C₁₂H₃₆Br₂P₄Tc (I-42m, tetragonal), at 3 GPa by rev-vdW-DF2 -> magnetization M 0.02 μ_B/atom
MnCoPtAl (F-43m, cubic), -0.5% biaxial strain in the (110) plane by TPSS -> magnetization M 1.25 μ_B/atom
Fe₅Co₄Pt (P4/mmm, tetragonal), +2.4% uniaxial strain along [001] by DFT (PBEsol) -> magnetization M 2.07 μ_B/atom
MnFe₄Pt₃Pd₄ (Pmmm, orthorhombic), +1.5% shear strain between [100] and [010] by HSE12s (remark: not the ground state) -> magnetization M 1.70 μ_B/atom
YFeCd5 (P4/mmm), -0.8% biaxial strain in the (110) plane by r2SCAN meta-GGA (remark: not the ground state) -> magnetization M 0.00 μ_B/atom
Pb2CoVO6 (Fm-3m), on the lattice of Pb2CoNbO6 by WC (remark: doubtful: the cells may be in different spin or electronic states, so their differences needn't come from the stated change) -> magnetization M 0.35 μ_B/atom
RhCo₃Ag₃Cu (P-4m2, tetragonal) by LAK -> magnetization M 0.83 μ_B/atom
Mn2Fe3In4 (P-3m1), at 12 GPa by vdW-DF-cx -> magnetization M 1.38 μ_B/atom